First-principles data

At the dielectric-dependent PBE0 level, an amorphous Al0.9Hf0.1O1.55/ML WS2 stack (remark: a learned potential made the glass; this method failed its lab check) shows a theoretical insulator gap of 7.106 eV.
At the dielectric-dependent PBE0 level, an amorphous Si0.6Mg0.4O1.6/4H-SiC stack (remark: a learned potential made the glass) shows a theoretical insulator gap of 8.004 eV.
According to dielectric-dependent PBE0, an amorphous Sc0.8Hf0.2O1.6/GaN stack (remark: a learned potential made the glass) has a theoretical insulator gap of 5.975 eV.
According to dielectric-dependent PBE0, an amorphous Ca0.8Si0.2O1.2/GaN stack (remark: a learned potential made the glass) has a theoretical insulator gap of 5.915 eV.
According to dielectric-dependent PBE0, amorphous Y0.8Ti0.2O1.6 on InAlAs2 (remark: a learned potential made the glass; this method failed its lab check) has a theoretical insulator gap of 5.508 eV.
At the dielectric-dependent PBE0 level, an amorphous Al2Sr2O5/GaN stack (remark: a learned potential made the glass) shows a theoretical insulator gap of 6.144 eV.
According to dielectric-dependent PBE0, an amorphous Sm0.6Lu0.4O1.09N0.27/4H-SiC stack (remark: a learned potential made the glass; 4f levels left out) has a theoretical insulator gap of 3.657 eV.
According to dielectric-dependent PBE0, an amorphous Mg0.5Si0.5O1.29N0.14/GaN stack (remark: a learned potential made the glass) has a theoretical insulator gap of 6.702 eV.